First-principles data

MoF₆ adsorbed on clean Ge(100)-(2×2), primitive cell, buckled dimers, not dissociated, surface concentration 0.78E14 cm-2; RPBE-D3//r2SCAN+rVV10 (remark: the same calculation in r2SCAN+rVV10 missed its lab check; partly dissociated, with a bond stretched by over 18%; the gap nearly closes, so it's sensitive to the cell and method); binding energy to the surface (negative if bound): -1.30 eV
C2/m β-Ga₂O₃ with 4.17% Ti-for-Ga substitution (1.6×10²¹ dopants per cm³), periodic supercell, dopant charge state q = 0, site next to 6 O, undoped r2SCAN cell parameters, site point group m, SOC not included; DFT (r2SCAN) (remark: not checked against measurements; dopant states pin the Fermi level, so the carrier count is an estimate); mean energy of the second-lowest minority-spin Ti d level in the conduction band (above the valence band edge): 5.73 eV; bottom of the second-lowest minority-spin Ti d level in the conduction band (above the valence band edge): 5.56 eV; top of the second-lowest minority-spin Ti d level in the conduction band (above the valence band edge): 5.93 eV; filling of the second-lowest minority-spin Ti d level in the conduction band: 0.0 %; share on Ti of the second-lowest minority-spin Ti d level in the conduction band: 68 %
gas-phase DEA channel Pt(C₂H₄)(CO)₂ + e⁻ → Pt(CO)₂⁻ + C₂H₄; PBE0-D3(BJ)//ωB97X-D3(BJ) (remark: not checked against measurements); 0 K thermochemical limit for the reaction: 0.16 eV
gaseous Al(allyl)Me2, name: (allyl)dimethylaluminium; ωB97M-V without VV10//ωB97X-D3(BJ); permanent dipole moment: 0.67 D
tetragonal Hf₂CuSb₃ [P4̄m2], r2SCAN-relaxed structure; r2SCAN + spin-orbit coupling; a-axis ρ₀λ figure of merit in the constant-mean-free-path approximation: 14.3 ×10⁻¹⁶ Ω m²; resistivity–mean free path product for transport along c, constant-λ approximation: 37.4 ×10⁻¹⁶ Ω m²; ρ·λ (constant-MFP model, with ρ taken as 3/Tr σ): 18.0 ×10⁻¹⁶ Ω m²
hydroxylated anatase TiO₂(001) at a terminal OH coverage of 4.7 nm⁻², C atom (in C4H12N, which has no bond to the surface; bonded to 3 H and C) of reacted BuNH2 (turned into C4H12N (with H from the slab, with no bond to the surface)), areal coverage of 0.78 per square nanometer; PBEsol ΔSCF on r2SCAN+rVV10 geometries (remark: not checked against measurements; the real surface's full reconstruction is left out; other products may be lower); core-level C 1s binding-energy shift (relative to C bonded to 3 H and C in gaseous BuNH2): -0.27 eV
bare (111)-oriented rhodium surface, O atom (bonded to N) of intact adsorbed NO, areal coverage of 1.01 per square nanometer; r2SCAN+rVV10; O–N bond length: 1.20 Å; perpendicular height above the outermost heavy atom of the adsorbate-free substrate: 2.5 Å
interstitial O at the coincidence interface of C54 TiSi2(001) with bcc Ta(110), one solute atom per 1.18 nm², matched at 6:15 surface cells, rotated by 10.7°, Ta strained by 1.6% and 0.2%, with a the shortest axis and c the longest; DFT (PBEsol) (remark: the same calculation in r2SCAN missed its lab check; an idealized interface, with no sites tried inside the Ta; the conductor would break within itself first); Rice-Wang strengthening energy per solute atom (positive = strengthening, negative = embrittling), solute remaining on the Ta surface: -1.41 eV
Ti4 cluster on freestanding monolayer MoS₂ with one in 16 top S atoms missing, not reacted with the substrate; rev-vdW-DF2 (remark: the same calculation in r2SCAN+rVV10 missed its lab check; rests on an intact structure that is metastable against reacting with the surface; the flat form isn't level); energy of the heaped or upright form less the flat-lying form: 0.96 eV
the first transition state in the aqueous cleavage of the In-Sb bond of InCl2(H2O)-SbH2 (a cluster model of InSb) by acid hydrolysis with H3O⁺, 3 further explicit waters, etchant at 1 mol/L, hydrolysis; at this point: 2 H transfers; ωB97M-V/SMD//B3LYP-D4; Wiberg index of the scissile In–Sb bond to the leaving group: 0.83; IAO partial charge of the central In: 1.09 e; IAO-derived partial atomic charge on the Sb being displaced: 0.48 e
CH₃C(C)CHC(C)CH₃* → CH₃C(C)CHC(C)CH₂* + H* on Ru(0001) already carrying 3.9 × 10¹⁴ O adatoms/cm², simulation cell of 1.02 nm² in the surface plane; optB88-vdW//rev-vdW-DF2 (remark: not checked against measurements); energy of reaction with all species adsorbed separately: 0.63 eV
wurtzite AlN containing 4.17 at.% scandium relative to total cations, zero stress, one Al₄₆Sc₂N₄₈ SQS supercell, coherent switching path through the planar layered-hexagonal structure; r2SCAN+rVV10; spontaneous polarisation along c, taken as half the switched charge: 132.4 μC/cm²; average relative displacement of anions and cations on polarization reversal: 1.170 Å; effective anion charge averaged over the switching path: -2.97 e
TiN(111) surface with a full O monolayer at bulk-continuation N sites, one in three O present as O-H, Mo(CO)6 adsorbed, lateral cell area: 0.93 nm²; rev-vdW-DF2//r2SCAN+rVV10 (remark: not checked against measurements); adsorption energy for molecular (undissociated) adsorption, negative if favourable: -0.45 eV
H–P bond cleavage in adsorbed PH, leaving H* and P*, on CoSi(100) with mixed Co/Si termination; harmonic transition-state theory on rev-vdW-DF2 (remark: this method missed its lab check on barriers); lg(k_fwd/s⁻¹) at 200 °C: 13.0; lg(k_fwd/s⁻¹) at 300 °C: 13.1; lg(k_fwd/s⁻¹) at 400 °C: 13.1; log10 of the reverse rate coefficient in s⁻¹ per surface site at 300 °C, for unit coverages of the reacting species: 12.5
gas-phase electron-impact ion-pair formation ClNO₂ + e⁻ → ClNO⁺ (weakly bound complex) + O⁻ + e⁻; CCSD(T)//ωB97X-D3(BJ) (remark: not checked against measurements); 0 K thermochemical limit for the reaction: 11.98 eV
β-Si₃N₄(0001) with 6.0 × 10¹⁴ NH₂/cm² and 6.0 × 10¹⁴ NH/cm², etch step (*N)2(*NH)SiCl + HF(g) → (*N)2SiClF···*NH2 (HF adding across the Si-N back bond (to *NH)), periodic slab with a lateral area of 1.50 nm²; r2SCAN+rVV10; vacuum-referenced highest occupied eigenvalue of the slab prior to the step: -4.51 eV; LUMO level of the slab before the etch step (E_vac = 0): -0.60 eV; out-of-plane dipole change per cell at the transition state (relative to the surface before reaction, positive outwards): -0.08 e Å
wurtzite AlN [P63mc], interstitial Ta, charge +5, no free-carrier scattering, 1e20 defects/cm³, averaged over directions; r2SCAN + T-matrix and Boltzmann transport (remark: this method missed its lab check on dopants that give free carriers; the defect's scattering is probably a little low); κ_lat at 300 K with defect-induced IFC changes alone (defect mass set to zero): 130 W m⁻¹ K⁻¹
(CH₃)₃CN on Si-terminated h-MoSi₂(101̄1); optB88-vdW//rev-vdW-DF2 (remark: the same calculation in rev-vdW-DF2 missed its lab check); ΔEf (vs. CH₄(g), NH₃(g), H₂(g)): 1.57 eV
reaction Ru(tmm)(CO)3(g) + 6 AlH3(N(CH3)3)(g) → RuAl6(s) + CH3C(CH2)CH3(g) + 6 N(CH3)3(g) + 3 CO(g) + 8 H2(g), tmm: trimethylenemethane; RPBE//rev-vdW-DF2 (remark: this method missed its lab check, putting depositions too far uphill); ΔE_elec of reaction: -2.43 eV; reaction Gibbs energy at 200 °C with all gaseous species at partial pressures of 1 bar: -9.38 eV; reaction Gibbs energy at 300 °C with all gaseous species at partial pressures of 1 bar: -10.76 eV; reaction Gibbs energy at 400 °C with all gaseous species at partial pressures of 1 bar: -12.14 eV
aqueous conversion of [Zr(NH2O)(OH)3(H2O)2] (distorted pentagonal bipyramidal, singlet, ligand bound by 1 O on N and 1 amine N) to [Zr(NH2O)(OH)3(H2O)] (trigonal prismatic, singlet, ligand bound by 1 O on N and 1 amine N), balanced by liquid water; ligand, in any protonation state: hydroxylamine; ωB97M-V/SMD//B3LYP-D4 with no outer waters (remark: not checked against measurements); ΔG° at 25 °C: -3.5 kJ mol⁻¹
an isolated pair of neutral Sb and Bi atoms, lowest electronic state found, relative to the separate atoms; scalar-relativistic PBE0 (remark: not checked against measurements); interaction energy at a separation of 0.9 Å: 591.7 eV; interaction energy at a separation of 1 Å: 375.5 eV; interaction energy at a separation of 1.1 Å: 240.2 eV
reaction Ir(hfac)(CO)2* → Ir(CF3C(O)CC(CF3)O)(CO)2* + H* on Ir(211), hfac: hexafluoroacetylacetonate; r2SCAN+rVV10//rev-vdW-DF2 (remark: this method puts whole depositions too far uphill); energy of reaction with all species adsorbed separately: -0.19 eV
hexagonal LuIr₃B₂ [P6/mmm], r2SCAN-relaxed structure; hybrid DFT (HSE06); a-axis ρ₀λ figure of merit in the constant-mean-free-path approximation: 26.2 ×10⁻¹⁶ Ω m²; resistivity–mean free path product for transport along c, constant-λ approximation: 12.2 ×10⁻¹⁶ Ω m²; ρ·λ (constant-MFP model, with ρ taken as 3/Tr σ): 18.9 ×10⁻¹⁶ Ω m²
the reaction SiF2N(CH3)2* → N(CH3)2* + SiF2* on Si-terminated IrSi(011) (axes b < a < c); optB88-vdW//rev-vdW-DF2 (remark: not checked against measurements); energy of reaction with all species adsorbed separately: 0.40 eV